formula  space group  case  method  DOS within ~0.4 eV of EF [states/eV per atom]
InGeGaTe₃  P3m1  neutral Te interstitial (Teᵢ), calculated in a cell of 24 atoms  MS0  0.353
Fr₂WOCl₅  I4mm  N replacing O (N_O), site fraction 1/4  DFT-r2SCAN  0.282
Ca₂Mg₆Y  P6/mmm  -  DFT (LDA)  0.783
Pd₂CuSn  P4/mmm  -  BLYP  0.418